First-principles data

Formula & Case & Theory & Remark & Result \\
\hline
amorphous HfO2 with 6.7 OH per nm² & reaction O-H* + Hf(OiPr)4 → O-Hf(OiPr)3* + iPrOH (Hf(OiPr)4 = tetraisopropoxohafnium) at a full inhibitor layer of (dimethylamino)trimethylsilane (bound by SiMe3(NMe2) + H* → SiC3H9* + C2H7N; 2.5 per nm²), less one molecule per cell,, 1.19 nm² cell, gas at 10 Pa & transition-state theory on ωB97M-V//r2SCAN+rVV10 & not checked against measurements; one patch of a glass that a learned potential made; with estimated vibrations & log10(r$_{net}$ / s⁻¹) per site at 150 °C, competing reactions neglected 4.1; log10(r$_{net}$ / s⁻¹) per site at 250 °C, competing reactions neglected 4.0; log10(r$_{net}$ / s⁻¹) per site at 350 °C, competing reactions neglected 3.7 \\
amorphous SiO2 with 4.1 OH per nm² & reaction O-H* + RuCpEt(CO)2 → O-Ru(C5H5)(CO)2* + C2H6 (RuCpEt(CO)2 = dicarbonyl(cyclopentadienyl)(ethyl)ruthenium) at a full inhibitor layer of bis(dimethylamino)dimethylsilane (bound by SiMe2(NMe2)2 + H* → SiC4H12N* + C2H7N; 2.1 per nm²), less one molecule per cell,, 1.45 nm² cell & r2SCAN+rVV10 & not checked against measurements; one patch of a glass that a learned potential made; the reference layer relaxed to a lower form; the slab has a lower form & E$_{TS}$ relative to the separated reactants 1.17 eV; energy barrier with respect to the adsorbed state 1.94 eV; TS energy on the inhibited surface relative to that on the uninhibited surface, each at its best site 1.05 eV; reaction energy from the separated reactants to the adsorbed products -0.58 eV; overall energy change of reaction from isolated reactants to isolated products -0.32 eV \\
TiN(111) ending in a complete oxygen layer at the would-be nitrogen sites, with every third O atom bonded to H & tetrakis(dimethylamido)hafnium adsorbed on a full inhibitor layer of 3-hexyne (bound by hexyne + H* → C6H11*; 3.1 per nm²), less one molecule per cell,, A = 1.62 nm² per cell & optB88-vdW//r2SCAN+rVV10 & not checked against measurements & molecular adsorption energy (negative if bound) -0.83 eV \\
clean tungsten (110) surface & reaction C8H18O3P* → C8H18O2P* + O* at a full inhibitor layer of octylphosphonic acid (bound by OctPO3H2 → PC8H18O3* + ½ H2; 5.4 per nm²), A = 1.48 nm² per cell & rev-vdW-DF2//r2SCAN+rVV10 & r2SCAN+rVV10 missed its lab check on layers' densities and losses; an unconfirmed saddle; the saddle covers only part of the step & energy barrier 0.88 eV \\